## reaction of adsorbed BH₃ with adsorbed F to give adsorbed BH₂ and adsorbed HF on Rh(111) pre-covered with 11.9 F atoms per nm², 1.01 nm² of surface per periodic cell
optB88-vdW//rev-vdW-DF2 results
remark: the same calculation in rev-vdW-DF2 missed its lab check on clean surfaces' barriers; an adsorbed state may be short-lived; only an estimate, as no saddle converged
reverse activation barrier from the separately adsorbed products: 2.61 eV

## oxygen in place of carbon close to where SiO₂ meets the polar surfaces of the 4H polytype of SiC, SiO₂ on C-face 4H-SiC(000-1), interface 2, 3.6 Å deep in the 4H-SiC, site with 4 Si neighbours
DFT-HSE06 results
remark: one site in one model; this method missed its lab check
isotropic 29Si hyperfine splitting constant of the atom bearing the most spin density, in the +1 charge state: -216.1 MHz